1. Cu2LaNa2Te4 (C2/m): r2SCAN+rVV10 net spin moment 0.0 Bohr magnetons per atom
2. Fe11CrSi4 (P4mm): r2SCAN meta-GGA mean atomic volume 11 A^3/atom